Simulation summary

## CF2 adsorbed on the α-cristobalite SiO2 (101) surface with 2.4 OSiMe3 nm⁻² and 2.4 OH nm⁻², undissociated, 0.61 molecules/nm²
r2SCAN+rVV10 results
remark: not checked against measurements; one of several forms of this termination; at best metastable, as a reacted form is lower in r2SCAN+rVV10
adsorption energy E_ads (negative = exothermic): -0.42 eV

## TaCl5 adsorbed on Si(100)-(2×1), with one F on each dimer atom, coverage 0.85 per nm², intact
ωB97M-V//r2SCAN+rVV10 results
remark: not checked against measurements
adsorption energy E_ads (negative = exothermic): -0.92 eV